Computed values

Sn3SiGe4 (space group No. 215) by PW91 (remark: doubtful: it includes the strain energy of another functional's geometry) -> ΔH_f 0.06 eV atom⁻¹
HfTiO4 (space group P2/c), (001) surface, 7.7 Å film by DFT-PBE -> VBM depth below vacuum 6.08 eV
MoCrW2O12 (space group No. 38) by PBE+U (remark: doubtful: it includes the strain energy of another functional's geometry) -> E_mix (ref. WMoO6 and WCrO6, both Pmm2) 9.261 meV/atom
WMoSTe3 (space group P-3m1), Bi substituting for Te (site 1 of 3), 1 in 18 by rev-vdW-DF2 (remark: doubtful: the moment doesn't fit the electron count, so bands are partly filled on this k-mesh) -> net spin magnetic moment per cell 0.510 Bohr magnetons, largest on-site spin moment 0.082 Bohr magnetons
Ta3NbS7Se (space group P3m1), Sb substituting for Se, 1 in 4 by PBE+D3(BJ) -> cell parameter a 3.306 Å, c-axis lattice parameter 23.57 Å, average distance from the dopant site to its 3 nearest neighbors 2.957 Å, relative variation of the volume per atom -0.457 %
Zr2Si (101) (space group No. 140), 8.2 Å thick film by vdW-DF-cx -> work function Φ 3.01 eV
InBiSb2Te6 (space group No. 8), freestanding sheet, 2L by PBE+D3(BJ) -> cleavage energy 0.46 J m-2
SiGe (space group No. 166), P substituting for Ge (P(Ge)) (next to 4 Ge), 1-in-16 replacement by DFT-PBE -> substitution energy E_sub 0.37 eV